Computed values

Task: estimate the MACE-MPA-0 (machine-learned potential) result for TaNb₃O₁₀ [P1].
Answer: ΔH_mix relative to Nb₂O₅ (C2/c) and Ta₂O₅ (C2/c) -0.584 meV per atom